Calculated properties

Crystal & System & Functional & Remark & Result \\
\hline
amorphous HfO$_2$ sandwiched between TiN(001) electrodes with 5.2 additional O atoms/nm² & Ti atom (bonded to 4 N at 2.02 to 2.20 Å and 2 O at 2.07 to 2.23 Å; 2.2 Å from the defect's centre; in the electrode's outer plane) at an N vacancy (in the electrode's outer plane) in a stack & LAK ΔSCF on r2SCAN geometries & atoms' shifts narrowly missed their lab check; one small model of the interface; the stack has a lower, rebuilt form; atoms move off their sites & Ti 2p core-level shift (CLS) referenced to the same atom in the defect-free cell -0.08 eV \\
rutile TiO$_2$ & aluminum atom occupying a titanium lattice site, charge -1, atom: Ti with 6 O at 1.92 to 2.06 Å, 3.5 Å from the defect & r2SCAN ΔSCF & such values missed their lab check, which had only other elements & Ti 2p binding energy shift with respect to the pristine bulk -0.02 eV; initial-state Ti 2p binding-energy shift with respect to the pristine crystal -0.05 eV; final-state relaxation contribution to the Ti 2p BE shift from the perfect-lattice value 0.03 eV \\